formula & space group & case & method & remark & specific surface energy [J m⁻²] \\
\hline
iridium platinum antimonide IrPt3Sb8 & R-3, no. 148 & (0001) facet, 11.2 Å slab & LDA & doubtful: it includes the strain energy of another functional's geometry & 1.25 \\
iron arsenide Fe3As & Pm-3m, no. 221 & (111) facet, 4.1 Å slab & MS-B86bl & doubtful: it includes the strain energy of another functional's geometry & 1.35 \\
TiSiC2 & P3m1, no. 156 & (11-20) facet, 9.7 Å slab & WC & doubtful: it includes the strain energy of another functional's geometry & 2.14 \\
Hf2PtSi2 & P4/mbm & (100) surface, 9.5 Å film & r²SCAN & - & 2.01 \\
Ag3Zn3Al2 & C2/m & (010) surface, 4.6 Å film & MACE-MPA-0 (machine-learned potential) & - & 0.65 \\
Nb2Ni2GeSi & Pmc21, no. 26 & (010) facet, 7.1 Å slab & HSE12 & doubtful: it includes the strain energy of another functional's geometry & 2.65 \\
Y2Pt6P & R-3m & (0001) surface, 5.7 Å film & PBEsol & - & 1.20 \\
Mg-Ni-Ga compound MgNi6Ga8 & R-3, no. 148 & (0001) facet, 9.6 Å slab & PBEsol & - & 1.56 \\
Sr-Mg-Sn compound SrMgSn & Pnma, no. 62 & (100) facet, 12.1 Å slab & PBEsol & - & 0.99 \\
Mg-Tm compound MgTm & Pm-3m, no. 221 & (110) facet, 5.4 Å slab & PBEsol & - & 0.79 \\
ScCuGe & P-62m & (10-10) surface, 22.3 Å film & r²SCAN & - & 1.79 \\
Co3PdNi2 & P4/mmm & (110) surface, 7.1 Å film & HSE06 & doubtful: it includes the strain energy of another functional's geometry & 1.27 \\
Ni-Al compound NiAl5 & P4/mmm, no. 123 & (110) facet, 5.9 Å slab & MACE-MPA-0 (machine-learned potential) & - & 1.11 \\
V3Ru & Cmcm & (001) surface, 8.4 Å film & HSE06 & doubtful: it includes the strain energy of another functional's geometry & 3.22 \\
Ba-Cu-Zn compound BaCuZn2 & R-3m, no. 166 & (11-20) facet, 8.5 Å slab & WC & - & 1.10 \\
Sr2ZnPAs & Cmc21 & (110) surface, 16.3 Å film & HISS & doubtful: it includes the strain energy of another functional's geometry & 0.94 \\
cobalt zinc germanide Co3Zn2Ge2 & R-3m, no. 166 & (0001) facet, 6.4 Å slab & HSE06 & doubtful: it includes the strain energy of another functional's geometry & 1.30 \\
calcium magnesium sulfide Ca2MgS3 & Immm, no. 71 & (010) facet, 13.8 Å slab & HSE06 & - & 0.40 \\
MgAl2B6 & P6/mmm & (10-10) surface, 9.1 Å film & MS-B86bl & doubtful: it includes the strain energy of another functional's geometry & 2.76 \\
Fe-Au-Zn compound FeAuZn & P4/nmm, no. 129 & (101) facet, 11.3 Å slab & r²SCAN & - & 1.37 \\
barium platinum arsenide BaPt3As & Cmcm, no. 63 & (110) facet, 10.9 Å slab & MACE-MPA-0 (machine-learned potential) & - & 0.74 \\
barium strontium chromium oxide BaSrCrO4 & P21/m, no. 11 & (010) facet, 11.5 Å slab & HSE06 & - & 0.47 \\
barium manganese iridium arsenide BaMnIrAs2 & I-4m2, no. 119 & (100) facet, 3.9 Å slab & r²SCAN & not the ground state & 0.78 \\
CaLa4Zn5 & P4/mmm & (110) surface, 7.8 Å film & r²SCAN+SOC & doubtful: it includes the strain energy of another functional's geometry & 0.83 \\